Simulation summary

Compound  Symmetry  Method  Average distance between Li and its 6 nearest neighbours [Å]
LiNiO2  P21/c  DFT-r2SCAN  2.108
NaLi2TlI4  Cmmm  DFT-r2SCAN  3.251